Relaxed structures from a DFT study of Ag on Al's site in YAl3N4 (Cm)

They can include metastable forms and reference structures, such as a clean host or a free molecule. Learned potentials proposed many of the starting structures, and made any amorphous part.

A periodic cell (AgAl26N36Y9, charge -2), relaxed in r2SCAN with forces of up to 0.13 eV/Å left:
72
Lattice="0 -9.8123 0 9.1326 0 5.0285 -8.6343 -4.9061 5.0669" pbc="T T T"
Y -0.004 -9.813 0.074
N 0.156 -8.124 1.349
N 0.131 -4.908 1.309
N 0.156 -1.687 1.35
Al 1.879 -8.112 2.088
Al 1.837 -4.906 2.06
Al 1.878 -1.696 2.089
Al -1.413 -8.123 2.349
Al -1.336 -4.906 2.447
Al -1.413 -1.687 2.35
N -1.705 -9.811 3.004
N 4.7 -8.18 3.404
N -1.245 -6.547 3.429
N 4.698 -4.906 3.443
N -1.243 -3.263 3.427
N 4.702 -1.633 3.401
N 1.496 -7.87 3.881
N 1.209 -4.904 3.915
N 1.493 -1.933 3.883
N 7.204 -9.812 3.979
N 7.166 -6.557 3.991
N -4.612 -6.522 3.973
N -4.611 -3.29 3.972
N 7.168 -3.257 3.991
N -4.546 -9.811 4.055
Al 0.399 -6.527 4.438
Al 0.401 -3.283 4.437
Al -5.457 -11.435 4.508
Al -5.459 -8.19 4.509
Al 6.287 -8.17 4.459
Al -5.524 -4.906 4.502
Al 6.297 -4.906 4.489
Al 6.289 -1.643 4.456
Ag 0.514 -9.807 4.575
Y -2.522 -9.815 5.018
Y 3.122 -4.912 4.987
Y -2.696 -13.074 5.069
Y 3.261 -11.429 5.102
Y 3.259 -8.203 5.103
Y -2.697 -6.551 5.071
N -2.549 -11.438 6.41
N -2.547 -8.19 6.411
N 5.958 -8.081 6.409
N 3.332 -6.495 6.392
N -2.56 -4.906 6.411
N 3.33 -3.327 6.39
N 5.959 -1.734 6.405
N -5.785 -11.421 6.492
N 3.448 -9.817 6.508
N -5.786 -8.204 6.494
N -5.827 -4.905 6.516
N 6.028 -4.907 6.512
N 0.096 -6.54 6.554
N 0.095 -3.272 6.554
N 0.092 -9.814 6.964
Al 5.037 -6.508 7.112
Al 5.035 -3.307 7.111
Al -0.867 -11.439 7.217
Al 5.253 -9.814 7.212
Al -0.865 -8.188 7.216
Al -0.861 -4.906 7.177
Al -4.049 -11.436 7.499
Al -4.049 -8.189 7.498
Al 1.881 -6.535 7.523
Al -4.068 -4.906 7.502
Al 1.881 -3.281 7.522
Al 1.931 -9.814 7.577
N 2.077 -11.48 8.527
N 2.075 -8.149 8.527
N 1.979 -4.907 8.53
Y 0.509 -11.443 10.046
Y 0.51 -8.181 10.049

A periodic cell (AgAl26N36Y9, atomic moments summing to 1.5 μB), relaxed in r2SCAN with forces of up to 0.30 eV/Å left:
72
Lattice="0 -9.8123 0 9.1326 0 5.0285 -8.6343 -4.9061 5.0669" pbc="T T T"
Y 0.005 -9.814 0.01
N 0.173 -8.144 1.316
N 0.143 -4.912 1.318
N 0.166 -1.672 1.311
Al 1.905 -8.13 2.002
Al 1.857 -4.908 2.049
Al 1.894 -1.68 2.008
Al -1.353 -8.117 2.365
Al -1.346 -4.906 2.427
Al -1.358 -1.691 2.363
N -1.361 -9.809 3.18
N 4.673 -8.18 3.438
N -1.238 -6.536 3.425
N 4.711 -4.907 3.43
N -1.234 -3.272 3.421
N 4.682 -1.637 3.43
N 1.396 -7.919 3.81
N 1.408 -1.888 3.823
N 1.279 -4.904 3.92
N -4.55 -9.81 3.99
N 7.163 -6.569 3.994
N -4.611 -6.529 3.959
N -4.612 -3.282 3.962
N 7.171 -3.248 3.996
Al 0.373 -6.479 4.443
Al 0.378 -3.321 4.445
Al -5.461 -11.443 4.488
Al -5.464 -8.181 4.485
Al 6.288 -8.187 4.473
Al -5.51 -4.908 4.469
Al 6.306 -4.908 4.482
Al 6.294 -1.627 4.465
Ag 0.41 -9.804 4.613
Y -2.599 -9.822 5.042
Y 3.197 -4.902 5.015
Y -2.7 -13.08 5.064
Y 3.193 -11.426 5.063
Y 3.177 -8.199 5.064
Y -2.703 -6.546 5.068
N -2.552 -11.443 6.409
N 3.372 -9.81 6.434
N -2.551 -8.193 6.408
N 3.354 -6.535 6.365
N -2.564 -4.907 6.413
N 3.353 -3.275 6.371
N -5.773 -11.425 6.485
N -5.778 -8.201 6.484
N 6.005 -8.161 6.481
N 0.107 -6.548 6.52
N -5.809 -4.906 6.497
N 6.017 -4.904 6.503
N 0.104 -3.268 6.524
N 5.998 -1.649 6.475
N 0.087 -9.818 6.911
Al 5.1 -9.809 7.138
Al 5.055 -6.535 7.117
Al 5.053 -3.278 7.12
Al -0.877 -11.457 7.214
Al -0.874 -8.173 7.215
Al -0.859 -4.908 7.157
Al -4.04 -11.44 7.51
Al -4.042 -8.189 7.507
Al 1.893 -6.537 7.501
Al -4.057 -4.907 7.51
Al 1.89 -3.272 7.501
Al 1.895 -9.816 7.578
N 2.071 -11.468 8.507
N 2.069 -8.159 8.499
N 2 -4.906 8.485
N -1.435 -4.905 9.025
Y 0.506 -11.437 10.042
Y 0.515 -8.196 10.045

A periodic cell (AgAl26N36Y9, charge +2, atomic moments summing to 1.3 μB), relaxed in r2SCAN with forces of up to 0.63 eV/Å left:
72
Lattice="0 -9.8123 0 9.1326 0 5.0285 -8.6343 -4.9061 5.0669" pbc="T T T"
Y -0.047 -9.831 0.116
N 0.167 -8.082 1.251
N 0.126 -4.817 1.259
N 0.346 -1.613 1.652
Al 2.171 -1.582 1.782
Al 1.903 -8.063 1.997
Al 1.836 -4.871 2.023
Al -1.391 -8.066 2.3
Al -1.371 -4.91 2.371
Al -1.395 -1.74 2.422
N -1.727 -9.795 2.981
N 4.683 -8.164 3.413
N -1.199 -6.514 3.379
N 4.722 -4.916 3.392
N -1.242 -3.313 3.491
N 4.501 -1.651 3.474
Ag 0.567 -10.059 3.701
N 1.471 -7.942 3.788
N -4.705 -9.822 3.944
N -4.598 -6.518 3.938
N 1.28 -4.875 3.908
N -4.653 -3.306 3.868
N 7.166 -0.051 3.99
Al 0.421 -6.577 4.381
Al -5.528 -4.909 4.396
Al 6.317 -4.916 4.432
Al -5.465 -11.536 4.549
Al 6.281 -8.174 4.452
Al -5.436 -8.119 4.519
Al 6.212 -1.679 4.47
Al 0.17 -3.63 4.635
Y -2.658 -9.819 4.985
Y -2.669 -6.542 5.018
Y 3.218 -4.946 4.986
Y -2.819 -3.353 5.046
Y 2.865 -11.383 5.109
Y 3.209 -8.265 5.07
Y -8.602 -8.037 5.063
N 0.859 -10.162 5.94
N -2.637 -11.492 6.319
N 3.765 -9.948 6.336
N 3.303 -3.269 6.302
N -2.601 -8.181 6.366
N 6.035 -8.061 6.377
N 3.328 -6.567 6.374
N -2.546 -4.956 6.438
N 6.003 -4.917 6.444
N -5.717 -4.824 6.402
N 6.129 -1.811 6.401
N -5.794 -11.388 6.465
N -5.75 -8.177 6.472
N 0.098 -6.586 6.504
N 0.077 -3.327 6.54
N -0.186 -9.897 6.626
Al 5.035 -3.288 7.025
Al 5.494 -9.84 7.086
Al 5.05 -6.538 7.069
Al -1.03 -11.631 7.176
Al -0.955 -8.088 7.172
Al -0.878 -4.992 7.217
Al -4.077 -11.445 7.493
Al -4.048 -8.189 7.518
Al 1.868 -6.585 7.486
Al -4.033 -4.9 7.542
Al 1.915 -3.32 7.53
Al 2.764 -9.854 7.847
N 2.129 -11.493 8.471
N 2.088 -8.222 8.509
N 1.923 -4.958 8.521
N -1.452 -11.48 8.983
N -1.429 -8.172 8.997
Y 0.532 -11.365 9.96

A periodic cell (AgAl26N36Y9, charge +4), relaxed in r2SCAN with forces of up to 0.26 eV/Å left:
72
Lattice="0 -9.8123 0 9.1326 0 5.0285 -8.6343 -4.9061 5.0669" pbc="T T T"
Y -0.029 -9.85 0.127
N 0.181 -8.118 1.307
N 0.141 -4.827 1.276
N 0.366 -1.619 1.687
Al 2.183 -1.592 1.716
Al 1.956 -8.08 1.973
Al 1.857 -4.873 2.021
Al -1.43 -8.074 2.289
Al -1.368 -4.915 2.371
Al -1.38 -1.745 2.444
N -1.725 -9.805 3.031
N 4.747 -8.163 3.373
N -1.182 -6.535 3.369
N 4.745 -4.918 3.385
N -1.242 -3.327 3.508
N 4.527 -1.644 3.465
Ag 0.381 -9.688 3.747
N 1.57 -7.92 3.804
N -4.675 -3.309 3.845
N -4.736 -9.831 3.889
N -4.594 -6.526 3.939
N 1.299 -4.894 3.908
N 7.196 -3.242 3.976
N 7.183 -0.057 3.99
Al 0.442 -6.576 4.36
Al -5.525 -4.916 4.381
Al 6.325 -4.918 4.443
Al -5.492 -11.553 4.521
Al 6.301 -8.205 4.47
Al -5.451 -8.115 4.495
Al 6.203 -1.66 4.505
Al 0.133 -3.726 4.656
Y 2.849 -11.425 5.001
Y -2.758 -9.8 4.98
Y -2.658 -6.522 4.998
Y 3.239 -4.956 4.985
Y -2.845 -3.329 5.029
Y 3.33 -8.225 5.069
Y -8.596 -8.059 5.083
N 0.636 -10.263 5.813
N -2.561 -11.453 6.314
N 3.632 -9.99 6.294
N 3.298 -3.241 6.263
N -5.761 -11.393 6.447
N -2.571 -8.17 6.366
N 5.985 -8.105 6.381
N 3.337 -6.547 6.385
N -2.504 -4.929 6.412
N 6.009 -4.914 6.443
N -5.696 -4.83 6.402
N 6.111 -1.781 6.429
N -5.727 -8.189 6.457
N 0.11 -6.574 6.511
N 0.104 -3.36 6.547
N -0.007 -9.828 6.67
Al 5.025 -3.277 7.011
Al 5.4 -9.87 7.078
Al 5.047 -6.524 7.082
Al -0.851 -4.996 7.222
Al -1.106 -11.881 7.261
Al -1.038 -7.89 7.262
Al -4.043 -11.434 7.486
Al -4.035 -8.192 7.52
Al 1.879 -6.584 7.487
Al -4 -4.902 7.52
Al 1.943 -3.326 7.53
Al 2.737 -9.858 7.866
N 2.089 -11.495 8.463
N 2.065 -8.221 8.502
N 1.926 -4.96 8.522
N -1.426 -11.499 9.018
Y 0.553 -11.39 10.008

A periodic cell (AgAl26N36Y9, charge -4), relaxed in r2SCAN with forces of up to 0.16 eV/Å left:
72
Lattice="0 -9.8123 0 9.1326 0 5.0285 -8.6343 -4.9061 5.0669" pbc="T T T"
Y 0.009 -9.814 0.077
N 0.128 -4.9 1.227
N 0.149 -8.091 1.313
N 0.132 -1.733 1.291
Al 1.813 -4.897 2.016
Al 1.879 -8.084 2.056
Al 1.847 -1.707 2.063
Al -1.44 -8.118 2.287
Al -1.454 -1.7 2.273
Al -1.314 -4.895 2.403
N -1.897 -9.816 2.809
N 4.681 -8.205 3.386
N -1.241 -6.54 3.367
N -1.25 -3.25 3.386
N 4.658 -1.61 3.398
N 4.641 -4.918 3.478
N 1.595 -7.819 3.845
N 1.146 -4.886 3.876
N 1.493 -1.873 3.866
N -4.573 -9.809 4.046
N 7.197 -9.817 3.997
N 7.072 -6.583 3.985
N -4.522 -6.508 4.003
N -4.533 -3.307 3.985
N 7.06 -3.241 3.956
Al 6.261 -8.18 4.448
Al 0.391 -6.581 4.392
Al 0.39 -3.222 4.396
Al 6.25 -1.648 4.441
Al -5.399 -11.455 4.546
Al -5.468 -4.909 4.51
Al 6.261 -4.908 4.483
Al -5.403 -8.168 4.559
Ag 0.387 -9.722 4.72
Y -2.472 -9.819 4.97
Y 3.041 -4.939 4.97
Y -2.625 -13.068 5.092
Y 3.241 -11.438 5.119
Y 3.283 -8.201 5.133
Y -2.596 -6.592 5.096
N -2.57 -11.405 6.417
N -2.611 -8.246 6.427
N 5.899 -8.042 6.361
N 3.343 -6.476 6.404
N -2.55 -4.921 6.419
N 3.326 -3.363 6.376
N 5.898 -1.784 6.356
N -5.763 -11.41 6.493
N 3.459 -9.831 6.515
N -5.781 -8.199 6.516
N -5.841 -4.903 6.486
N 6.035 -4.906 6.509
N 0.101 -13.073 6.592
N 0.112 -6.53 6.605
Al -0.842 -8.306 7.133
Al 5.05 -6.487 7.117
Al 5.036 -3.331 7.101
Al -0.852 -11.354 7.207
Al 5.297 -9.818 7.21
Al -0.853 -4.909 7.206
Al -4.055 -11.435 7.518
Al -4.072 -8.197 7.534
Al 1.908 -6.521 7.544
Al -4.092 -4.912 7.48
Al 1.908 -3.299 7.539
N 0.203 -9.829 7.677
Al 2.071 -9.82 7.735
N 2.191 -11.562 8.568
N 2.192 -8.078 8.568
N 2.027 -4.908 8.554
Y 0.47 -11.407 9.903
Y 0.452 -8.221 9.872

A periodic cell (AgAl26N36Y9, charge -3, atomic moments summing to 0.6 μB), relaxed in r2SCAN with forces of up to 0.23 eV/Å left:
72
Lattice="0 -9.8123 0 9.1326 0 5.0285 -8.6343 -4.9061 5.0669" pbc="T T T"
Y -0.005 -9.814 0.087
N 0.16 -8.112 1.346
N 0.132 -4.906 1.271
N 0.149 -1.71 1.333
Al 1.827 -4.906 2.044
Al 1.892 -8.102 2.078
Al 1.873 -1.702 2.081
Al -1.437 -8.118 2.312
Al -1.449 -1.703 2.295
Al -1.331 -4.9 2.419
N -1.874 -9.82 2.827
N 4.706 -8.19 3.376
N -1.242 -6.538 3.382
N -1.248 -3.259 3.395
N 4.688 -1.63 3.387
N 4.679 -4.918 3.462
N 1.572 -7.842 3.872
N 1.171 -4.903 3.897
N 1.511 -1.914 3.88
N 7.151 -6.567 3.988
N -4.57 -6.52 3.985
N -4.58 -3.301 3.974
N 7.147 -3.257 3.973
N 7.205 -0.007 3.977
N -4.528 -9.811 4.057
Al 6.285 -8.172 4.439
Al 0.393 -6.568 4.415
Al 0.395 -3.253 4.415
Al 6.278 -1.656 4.434
Al -5.421 -11.436 4.516
Al -5.423 -8.193 4.524
Al -5.5 -4.913 4.504
Al 6.29 -4.91 4.485
Ag 0.498 -9.77 4.593
Y -2.428 -9.812 4.974
Y 3.076 -4.929 4.973
Y -2.663 -13.07 5.071
Y 3.275 -11.438 5.114
Y 3.304 -8.203 5.121
Y -2.64 -6.592 5.074
N -2.546 -11.418 6.405
N -2.575 -8.229 6.423
N 5.923 -8.042 6.357
N 3.334 -6.483 6.401
N -2.551 -4.92 6.399
N 3.32 -3.354 6.384
N 5.916 -1.786 6.35
N -5.774 -11.415 6.487
N 3.467 -9.827 6.514
N -5.786 -8.208 6.5
N -5.828 -4.908 6.503
N 6.029 -4.908 6.502
N 0.1 -6.54 6.577
N 0.095 -3.275 6.567
Al 5.042 -6.495 7.111
Al 5.028 -3.329 7.1
Al -0.859 -11.423 7.218
N 0.146 -9.824 7.174
Al 5.297 -9.82 7.206
Al -0.865 -8.222 7.191
Al -0.857 -4.912 7.179
Al -4.044 -11.431 7.492
Al -4.061 -8.205 7.507
Al 1.892 -6.533 7.531
Al -4.069 -4.913 7.484
Al 1.889 -3.293 7.529
Al 1.984 -9.82 7.627
N 2.129 -11.513 8.54
N 2.131 -8.13 8.541
N 1.993 -4.912 8.548
Y 0.511 -11.438 10.001
Y 0.506 -8.193 9.988

A periodic cell (AgAl26N36Y9, charge -1, atomic moments summing to 0.8 μB), relaxed in r2SCAN with forces of up to 0.19 eV/Å left:
72
Lattice="0 -9.8123 0 9.1326 0 5.0285 -8.6343 -4.9061 5.0669" pbc="T T T"
Y 0.015 -9.814 0.018
N 0.164 -8.128 1.299
N 0.143 -4.909 1.316
N 0.162 -1.685 1.3
Al 1.875 -8.118 2.047
Al 1.874 -1.692 2.046
Al 1.849 -4.906 2.061
Al -1.351 -8.118 2.36
Al -1.339 -4.907 2.433
Al -1.353 -1.693 2.36
N -1.369 -9.812 3.15
N 4.697 -8.178 3.417
N -1.24 -6.538 3.423
N 4.699 -4.905 3.438
N -1.239 -3.274 3.422
N 4.696 -1.632 3.416
N 1.42 -7.895 3.847
N 1.415 -1.908 3.848
N 1.248 -4.903 3.924
N -4.545 -9.812 3.994
N 7.159 -6.562 3.994
N -4.606 -6.528 3.968
N -4.605 -3.286 3.969
N 7.16 -3.249 3.994
Al 0.392 -6.503 4.442
Al 0.391 -3.308 4.442
Al -5.462 -11.444 4.494
Ag 0.435 -9.81 4.528
Al -5.465 -8.182 4.495
Al 6.295 -8.184 4.467
Al -5.512 -4.907 4.484
Al 6.297 -4.906 4.482
Al 6.295 -1.627 4.463
Y 3.202 -11.447 5.049
Y -2.57 -9.814 5.025
Y 3.2 -8.187 5.048
Y 3.16 -4.91 5.008
Y -2.694 -13.075 5.068
Y -2.695 -6.548 5.07
N -2.552 -11.43 6.404
N 3.36 -9.817 6.427
N -2.553 -8.195 6.404
N 3.357 -6.527 6.376
N -2.562 -4.905 6.411
N 3.356 -3.295 6.375
N -5.777 -11.421 6.485
N -5.777 -8.202 6.486
N 5.992 -8.157 6.472
N 0.099 -6.544 6.539
N -5.824 -4.906 6.507
N 6.025 -4.906 6.503
N 0.099 -3.269 6.539
N 5.993 -1.657 6.469
N 0.083 -9.812 6.933
Al 5.079 -9.812 7.134
Al 5.054 -6.528 7.12
Al 5.053 -3.286 7.12
Al -0.874 -11.443 7.211
Al -0.873 -8.182 7.211
Al -0.859 -4.906 7.164
Al -4.044 -11.435 7.504
Al -4.044 -8.189 7.504
Al 1.896 -6.542 7.505
Al -4.064 -4.905 7.504
Al 1.894 -3.274 7.504
Al 1.899 -9.815 7.56
N 2.079 -11.473 8.507
N 2.077 -8.157 8.508
N 2.005 -4.908 8.492
N -1.428 -4.905 9.032
Y 0.508 -11.427 10.03
Y 0.509 -8.2 10.032

A periodic cell (AgAl26N36Y9, charge +1, atomic moments summing to 0.7 μB), relaxed in r2SCAN with forces of up to 0.16 eV/Å left:
72
Lattice="0 -9.8123 0 9.1326 0 5.0285 -8.6343 -4.9061 5.0669" pbc="T T T"
N 0.117 -1.776 1.182
N 0.105 -4.956 1.288
N 0.103 -8.214 1.357
Al 1.813 -1.682 1.912
Al 1.82 -4.887 2.049
Al 1.875 -8.116 2.053
Al -1.431 -7.825 2.181
Al -1.292 -1.935 2.333
Al -1.396 -4.942 2.385
N 4.727 -8.149 3.345
N -1.219 -6.535 3.438
N 4.694 -4.919 3.428
N -1.317 -3.442 3.453
N 4.595 -1.639 3.474
N 1.543 -7.767 3.838
N 0.908 -1.672 3.786
N -0.36 -10.866 3.853
N 1.26 -4.794 3.931
N -4.629 -3.276 3.95
N -4.431 -9.803 3.991
N 7.159 -9.818 3.964
N 7.189 -6.564 4.015
N -4.599 -6.494 3.998
N 7.078 -3.219 4.004
Al 6.308 -8.179 4.394
Al 0.433 -6.432 4.44
Al -5.418 -11.411 4.49
Al -5.405 -8.178 4.509
Al -5.526 -4.887 4.48
Al 6.276 -4.914 4.481
Al 0.25 -3.357 4.529
Al 6.228 -1.616 4.51
Y 2.91 -11.397 4.939
Y -2.316 -9.848 4.881
Y 3.334 -8.136 5.047
Y 3.19 -4.879 5.01
Y -2.757 -13.08 5.101
Ag 0.6 -9.182 5.105
Y -2.683 -6.558 5.078
N 3.376 -9.866 6.35
N -2.583 -8.279 6.343
N 3.351 -3.18 6.299
N -5.813 -11.409 6.448
N -2.561 -11.333 6.353
N 3.352 -6.49 6.395
N -2.595 -4.926 6.427
N 0.07 -13.052 6.54
N -5.809 -8.184 6.513
N 5.986 -8.158 6.504
N -5.873 -4.907 6.51
N 5.984 -4.906 6.486
N 0.075 -6.509 6.557
N 6.084 -1.623 6.578
N 0.075 -9.781 7.129
Al 5.059 -9.846 7.133
Al 5.032 -3.246 7.118
Al -0.903 -11.418 7.228
Al -0.962 -8.153 7.249
Al 5.009 -6.478 7.168
Al -0.893 -4.9 7.172
Al -4.068 -11.391 7.452
Al -4.054 -8.208 7.501
Al 1.891 -6.529 7.508
Al -4.095 -4.921 7.515
Al 1.932 -3.245 7.496
Al 1.965 -9.793 7.579
N 2.139 -11.443 8.489
N 2.158 -8.148 8.5
N 1.999 -4.873 8.48
Y 0.491 -8.295 9.903
Y 0.587 -11.49 9.999
Y 0.466 -4.951 10.067

A periodic cell (AgAl26N36Y9, charge +3, atomic moments summing to 0.7 μB), relaxed in r2SCAN with forces of up to 0.20 eV/Å left:
72
Lattice="0 -9.8123 0 9.1326 0 5.0285 -8.6343 -4.9061 5.0669" pbc="T T T"
Y 0.035 -3.14 0.024
Y -0.042 -9.85 0.131
N 0.172 -8.111 1.281
N 0.129 -4.827 1.27
N 0.367 -1.618 1.717
Al 2.198 -1.585 1.762
Al 1.933 -8.072 1.99
Al 1.841 -4.88 2.024
Al -1.421 -8.076 2.291
Al -1.375 -4.923 2.376
Al -1.405 -1.755 2.444
N -1.758 -9.805 2.988
N 4.711 -8.163 3.389
N -1.191 -6.535 3.377
N 4.731 -4.918 3.39
N -1.246 -3.331 3.51
N 4.5 -1.65 3.47
Ag 0.525 -9.911 3.588
N 1.511 -7.958 3.8
N -4.668 -3.301 3.85
N -4.732 -9.819 3.921
N -4.589 -6.521 3.94
N 1.287 -4.902 3.911
N 7.174 -0.051 3.995
Al 6.297 -8.175 4.444
Al 0.431 -6.599 4.381
Al -5.524 -4.91 4.383
Al 6.321 -4.915 4.44
Al -5.483 -11.541 4.534
Al -5.445 -8.11 4.514
Al 6.207 -1.673 4.481
Al 0.146 -3.701 4.655
Y -2.728 -9.809 4.97
Y -2.656 -6.534 5.017
Y 3.23 -4.956 4.989
Y -2.838 -3.354 5.046
Y 2.845 -11.392 5.066
Y 3.277 -8.237 5.074
N 0.795 -10.075 5.915
N -2.616 -11.47 6.306
N 3.714 -9.973 6.322
N 3.294 -3.25 6.279
N -2.574 -8.188 6.369
N 6.011 -8.07 6.365
N 3.327 -6.555 6.388
N -2.522 -4.949 6.434
N 6.006 -4.915 6.448
N -5.699 -4.826 6.39
N 6.126 -1.813 6.404
N -5.785 -11.396 6.457
N -5.736 -8.185 6.468
N 0.103 -6.585 6.507
N 0.09 -3.325 6.537
N -0.148 -9.894 6.651
Al 5.025 -3.285 7.012
Al 5.47 -9.855 7.074
Al 5.047 -6.527 7.073
Al -1.045 -11.682 7.187
Al -0.968 -8.026 7.215
Al -0.863 -4.992 7.227
Al -4.06 -11.44 7.488
Al -4.034 -8.194 7.52
Al 1.866 -6.582 7.493
Al -4.014 -4.902 7.532
Al 1.925 -3.319 7.532
Al 2.76 -9.845 7.861
N 2.101 -11.483 8.463
N 2.071 -8.217 8.52
N 1.919 -4.953 8.528
N -1.434 -11.476 8.985
N -1.428 -8.162 9.021
Y 0.537 -11.382 9.987

A periodic cell (AgAl26N36Y9, charge -2), relaxed in r2SCAN with forces of up to 0.18 eV/Å left:
72
Lattice="0 -9.8123 0 9.1326 0 5.0285 -8.6343 -4.9061 5.0669" pbc="T T T"
Y 0.095 -0.003 0.061
N 0.054 -8.113 1.341
N 0.055 -1.704 1.343
N 0.145 -4.909 1.389
Al 1.783 -8.179 2.039
Al 1.785 -1.633 2.039
Al 1.859 -4.908 2.101
Ag 4.333 -9.824 2.435
Al -1.371 -8.157 2.479
Al -1.346 -4.909 2.488
Al -1.37 -1.659 2.481
N -1.206 -9.813 3.437
N 4.755 -4.908 3.396
N -1.238 -6.537 3.484
N -1.238 -3.282 3.484
N 4.783 -7.913 3.608
N 4.784 -1.91 3.615
N 1.263 -8.174 3.916
N 1.262 -1.639 3.916
N -4.628 -9.813 3.977
N -4.662 -6.526 3.953
N 1.312 -4.907 3.977
N -4.662 -3.288 3.954
Al 0.402 -9.813 4.445
Al -5.598 -4.906 4.415
Al 6.36 -4.907 4.429
Al -5.511 -11.456 4.475
Al -5.509 -8.171 4.474
Al 6.374 -8.161 4.482
Al 0.391 -6.541 4.483
Al 0.389 -3.275 4.482
Al 6.376 -1.655 4.485
Y -2.692 -9.814 5.046
Y 3.214 -8.193 4.997
Y 3.283 -4.912 5.018
Y 3.21 -1.625 4.999
Y -2.743 -13.12 5.115
Y -8.594 -11.419 5.059
Y -8.592 -8.21 5.061
Y -2.742 -6.51 5.114
N -6.253 -4.904 6.242
N -2.337 -4.91 6.346
N -2.528 -11.434 6.394
N 3.39 -9.815 6.379
N -2.526 -8.195 6.396
N 3.369 -6.551 6.363
N 3.369 -3.269 6.365
N -5.824 -11.453 6.513
N 0.142 -9.814 6.49
N -5.824 -8.175 6.514
N 0.166 -6.583 6.505
N 6.03 -4.907 6.493
N 0.165 -3.232 6.505
N 6.037 -8.176 6.551
N 6.037 -1.639 6.551
Al -0.825 -11.446 7.131
Al 5.074 -9.815 7.128
Al -0.823 -8.181 7.133
Al 5.059 -6.552 7.122
Al 5.058 -3.263 7.123
Al -0.753 -4.909 7.179
Al -4.008 -11.424 7.52
Al 1.911 -9.814 7.473
Al -4.007 -8.205 7.519
Al 1.891 -6.559 7.459
Al 1.89 -3.258 7.46
N 1.943 -4.909 8.385
N 2.028 -11.443 8.466
N 2.03 -8.185 8.466
N -1.346 -11.42 9.003
N -1.344 -8.207 9.005
N -1.362 -4.908 9.055

A periodic cell (AgAl26N36Y9), relaxed in r2SCAN with forces of up to 0.14 eV/Å left:
72
Lattice="0 -9.8123 0 9.1326 0 5.0285 -8.6343 -4.9061 5.0669" pbc="T T T"
Y 0.115 -9.815 0.123
N 0.071 -8.083 1.359
N 0.129 -4.907 1.39
N 0.072 -1.731 1.361
Al 1.776 -8.136 2.077
Al 1.838 -4.905 2.108
Al 1.778 -1.674 2.076
Al -1.372 -8.146 2.474
Al -1.351 -4.91 2.495
Al -1.371 -1.666 2.476
N -1.176 -9.813 3.408
N 4.733 -4.907 3.442
N 4.812 -7.972 3.468
N -1.256 -6.537 3.52
N -1.256 -3.28 3.518
N 4.807 -1.84 3.473
N -4.625 -9.814 3.956
N 7.307 -9.811 4.038
N 1.296 -8.163 3.953
N -4.629 -6.53 3.991
N 1.29 -4.905 3.98
N -4.622 -3.292 3.999
N 1.295 -1.646 3.951
Al -5.572 -4.907 4.446
Al -5.502 -11.449 4.481
Al 0.423 -9.812 4.455
Al -5.506 -8.181 4.481
Al 6.409 -8.157 4.474
Al 0.398 -6.544 4.495
Al 6.351 -4.906 4.464
Al 0.399 -3.268 4.492
Al 6.407 -1.654 4.473
Y -2.675 -9.81 4.989
Y 3.258 -8.168 4.995
Y 3.253 -1.649 5.002
Y -8.596 -11.408 5.05
Y -8.601 -8.217 5.052
Y 3.233 -4.91 5.052
Y -2.713 -13.123 5.166
Y -2.726 -6.497 5.16
N 3.38 -9.812 6.338
N -2.539 -11.408 6.372
N -2.54 -8.209 6.371
N 3.379 -6.56 6.381
N -6.198 -4.903 6.366
N 3.383 -3.261 6.385
N -5.822 -11.438 6.524
N 0.136 -9.812 6.497
N -5.82 -8.188 6.524
N 6.023 -8.168 6.519
N 0.152 -6.566 6.524
N 6.034 -4.907 6.513
N 0.149 -3.245 6.519
N 6.023 -1.647 6.521
N -2.34 -4.91 6.585
Al -0.832 -11.425 7.133
Al 5.066 -9.813 7.112
Al -0.834 -8.196 7.133
Al 5.075 -6.541 7.145
Al 5.078 -3.274 7.148
Al -0.65 -4.909 7.274
Ag -4.193 -4.908 7.443
Al -4.033 -11.375 7.479
Al 1.915 -9.814 7.468
Al -4.03 -8.249 7.482
Al 1.901 -6.572 7.483
Al 1.901 -3.248 7.483
N 1.954 -4.91 8.425
N 2.041 -11.441 8.467
N 2.036 -8.191 8.47
N -1.369 -11.417 9
N -1.373 -8.205 9

A periodic cell (AgAl26N36Y9, charge -4), relaxed in r2SCAN with forces of up to 0.34 eV/Å left:
72
Lattice="0 -9.8123 0 9.1326 0 5.0285 -8.6343 -4.9061 5.0669" pbc="T T T"
N 0.101 -8.157 1.41
N 0.146 -4.912 1.438
N 0.083 -1.685 1.402
Al 1.911 -8.321 2.076
Al 1.88 -4.909 2.118
Al 1.887 -1.526 2.061
Al -1.333 -8.164 2.534
Al -1.379 -4.912 2.491
Al -1.346 -1.662 2.529
Ag 4.219 -9.806 2.629
N 4.806 -4.903 3.363
N -1.23 -9.822 3.493
N -1.271 -6.513 3.514
N -1.273 -3.31 3.515
N 4.857 -2.019 3.723
N 4.873 -7.76 3.753
N -4.645 -6.534 3.896
N -4.65 -3.281 3.899
N -4.623 -9.809 3.967
N 7.278 -9.805 4.018
N 1.169 -8.148 3.979
N 1.331 -4.906 4.003
N 1.18 -1.666 3.962
Al -5.623 -4.911 4.275
Al -5.502 -8.16 4.45
Al 6.406 -4.904 4.421
Al -5.501 -11.461 4.45
Al 0.382 -9.813 4.486
Al 0.367 -6.525 4.508
Al 0.369 -3.288 4.503
Al 6.427 -1.663 4.539
Al 6.437 -8.135 4.554
Y 3.187 -8.222 4.919
Y 3.185 -1.583 4.923
Y 3.342 -4.909 5.003
Y -2.786 -13.117 5.149
Y -8.5 -11.447 5.132
Y -2.714 -9.812 5.081
Y -8.516 -8.2 5.117
Y -2.784 -6.504 5.145
Y -8.485 -4.916 5.133
N -6.318 -4.934 5.973
N 3.359 -6.571 6.341
N 3.36 -3.24 6.331
N -2.506 -11.443 6.415
N 3.403 -9.809 6.382
N -2.508 -8.179 6.41
N -2.421 -4.904 6.42
N -5.806 -11.445 6.491
N 0.142 -9.812 6.526
N -5.805 -8.179 6.497
N 0.123 -6.567 6.518
N 6.018 -4.905 6.465
N 0.127 -3.236 6.511
N 6.088 -8.181 6.586
N 6.076 -1.63 6.579
Al 5.091 -9.809 7.122
Al 5.057 -6.58 7.083
Al 5.054 -3.234 7.083
Al -0.802 -11.445 7.162
Al -0.806 -8.172 7.156
Al -0.795 -4.902 7.215
Al 1.868 -6.559 7.41
Al 1.87 -3.251 7.407
Al -3.987 -11.429 7.542
Al 1.92 -9.813 7.479
Al -3.987 -8.196 7.537
N 1.905 -4.903 8.268
N 2.034 -11.453 8.452
N 2.032 -8.174 8.454
N -1.242 -11.399 9.04
N -1.26 -8.209 9.033
